{"formula": "Sr3AlO", "sg": "Pm-3m", "xc": "WC", "theoretical E_gap [eV]": 0.00}
{"formula": "thallium hexachloroplatinate (Tl2PtCl6)", "sg": "Fm-3m, #225", "xc": "HSE12s", "theoretical E_gap [eV]": 3.14}
{"formula": "Ag3Te", "sg": "P6_3/mmc, #194", "case": "(0001) facet, 4.7 Å thick layer", "xc": "DFT-HSE06", "theoretical E_gap [eV]": 0.42}
{"formula": "Pb2SnSTe2", "sg": "P-3m1, #164", "case": "(11-20) facet, 8.8 Å thick layer", "xc": "DFT (LDA)", "theoretical E_gap [eV]": 0.70}